Calculated properties

cyclohexasulfur (S), +2.25% equibiaxial strain in (0001) / HSE06+D3 / out-of-plane strain ε_⊥ for the (0001) orientation -1.312 %
MgCo2BiO6 [R3], -1% biaxial strain in the (0001) plane / DFT-r2SCAN / out-of-plane strain ε_⊥ for the (0001) orientation 1.133 %
UCoGa [P-62m, no. 189], +2.4% equibiaxial strain in (0001) / DFT-PBEsol / out-of-plane strain ε_⊥ for the (0001) orientation -2.309 %
Nb4Mo2Co7 [R3m, no. 160], +3.6% equibiaxial strain in (0001) / DFT-PBEsol / out-of-plane strain ε_⊥ for the (0001) orientation -2.336 %
Ca3Au2Zn2Sb4 [P-3m1, no. 164], -1.2% equibiaxial strain in (0001) / DFT-r2SCAN / out-of-plane strain ε_⊥ for the (0001) orientation 0.913 %
Hf2CSe MAX phase, +0.8% equibiaxial strain in (0001) / DFT-r2SCAN / out-of-plane strain ε_⊥ for the (0001) orientation -0.469 %
In4NPSb2 [R3m], -1.5% biaxial strain in the (0001) plane / DFT-r2SCAN / out-of-plane strain ε_⊥ for the (0001) orientation 0.992 %
rhombohedral perovskite LaCoO3, -1% equibiaxial strain in (0001) / DFT-r2SCAN / out-of-plane strain ε_⊥ for the (0001) orientation 0.810 %
36H-SiC [P3m1], -2.25% biaxial strain in the (0001) plane / DFT-HSE06 / out-of-plane strain ε_⊥ for the (0001) orientation 0.478 %
CaPd4O8 [R-3m, no. 166], -3% equibiaxial strain in (0001) / DFT-r2SCAN / out-of-plane strain ε_⊥ for the (0001) orientation 3.335 %
Co2Ga2Ge [P-3m1, no. 164], +1% equibiaxial strain in (0001) / DFT-r2SCAN / out-of-plane strain ε_⊥ for the (0001) orientation -0.576 %
ScGeSbSe4 [R3m, no. 160], +0.8% equibiaxial strain in (0001) / r²SCAN+rVV10 / out-of-plane strain ε_⊥ for the (0001) orientation -0.843 %
ordered Zn0.5Hg0.5S0.25Se0.75 [P3m1, no. 156], +2.4% equibiaxial strain in (0001) / DFT-HSE06 / out-of-plane strain ε_⊥ for the (0001) orientation -1.604 %
TiBi2FeO6 [R-3], -3% biaxial strain in the (0001) plane / DFT-r2SCAN / out-of-plane strain ε_⊥ for the (0001) orientation 2.286 %
ordered Cd0.8Zn0.2S [R3m, no. 160], +0.8% equibiaxial strain in (0001) / DFT-r2SCAN / out-of-plane strain ε_⊥ for the (0001) orientation -0.684 %
CaAuBi [P63mc], -1.5% biaxial strain in the (0001) plane / DFT-r2SCAN / out-of-plane strain ε_⊥ for the (0001) orientation 1.450 %